## Ca$_{2}$MoSeO$_{8}$ (space group I$\bar{4}$)
LDA results
bulk modulus K: 100 GPa

## Cd4SSeTe2 (space group R3m)
PBEsol results
remark: doubtful: the gap is so narrow that the bands may be crossed or inverted
calculated E$_{g}$^dir: 0.038 eV

## TiAgAl2 (space group P4/mmm)
PBEsol results
stiffness matrix element C13: 104.6 GPa
stiffness matrix element C33: 136.7 GPa
stiffness matrix element C44: 78.85 GPa
polycrystalline Poisson's ratio ν (Hill average): 0.313
longitudinal sound velocity v$_{l}$ (polycrystalline): 5.794 km/s
isotropic aggregate V$_{S}$: 3.025 km/s

## PtSiGe (space group Pmn21)
HSE12 results
mean atomic volume: 16.5 Å^3/atom

## CdSnGeZnO4 (space group Pm), +4.5% shear strain between [010] and [001]
MACE-MPA-0 (machine-learned potential) results
ΔE vs. the undeformed cell: 1.597 meV per atom
shear stress: 0.702 GPa

## NbRu$_{2}$ (space group Immm)
PBEsol results
remark: without LO-TO splitting
maximum zone-center phonon frequency (no LO-TO splitting): 203 cm⁻¹

## GaAl$_{2}$P$_{2}$Sb (space group I$\bar{4}$m2)
PBEsol results
ΔH$_{f}$: -0.30 eV per atom

## HfSSe (space group P2$_{1}$/m)
GW (G₀W₀@HSE06) results
calculated E$_{g}$^dir: 1.991 eV

## LaFeRhSi$_{2}$ (space group F222)
GAM results
density of states within about 0.4 eV of the Fermi energy: 0.675 states/eV per atom

## Ga$_{2}$In$_{5}$P$_{7}$ (space group Imm2)
r²SCAN results
hole effective mass (harmonic mean over directions): 0.215 m_e
maximum zone-centre phonon frequency ω$_{max}$ of the modelled cell: 361.1 cm⁻¹

## Cu$_{10}$InSn (space group C2/m)
optB88-vdW results
density of states within about 0.4 eV of the Fermi energy: 0.277 states/eV per atom

## CdZn$_{2}$S$_{2}$Te (space group P3m1)
r²SCAN results
ΔH$_{f}$: -0.74 eV per atom

## Nb$_{2}$W$_{2}$O$_{11}$ (space group R$\bar{3}$m)
MACE-MPA-0+D3(BJ) (machine-learned potential) results
remark: without LO-TO splitting
maximum zone-center phonon frequency (no LO-TO splitting): 977 cm⁻¹

## BaSr$_{3}$Ag$_{4}$Sb$_{4}$ (space group C2/m)
HSE06 results
calculated band gap: 0.49 eV

## CuPt$_{3}$Al$_{8}$ (space group Pm$\bar{3}$m)
HSE06 results
ΔH$_{f}$: -0.80 eV per atom

## In2Ga2AlN5 (space group Imm2)
PET-OMAD-S+D3(BJ) (machine-learned potential) results
elastic-constant Debye temperature T$_{D}$: 505.1 K